Calculated properties

| Crystal | Case | Theory | Remark | log10 of the defect diffusion coefficient in cm²/s for charge state +1 at 100 °C | log10 of the defect diffusion coefficient in cm²/s for charge state +1 at 200 °C | log10 of the defect diffusion coefficient in cm²/s for charge state +1 at 300 °C | log10 of the defect diffusion coefficient in cm²/s for charge state +1 at 400 °C |
|---|---|---|---|---|---|---|---|
| H at an interstitial site in a-SnO2 | 156-atom sample no. 4 | DD-PBE0 + transition-state theory with r2SCAN prefactors | a learned potential made the glass; the activation energy is too high, to judge by measurements on In-Ga-Zn oxides | -18.0 | -14.7 | -12.4 | -10.8 |